* Sr3CaMg8 [P3m1]: r2SCAN (remark: doubtful: it includes the strain energy of another functional's geometry) mixing energy relative to CaMg2 and SrMg2 in the P63/mmc structure 3.124 meV per atom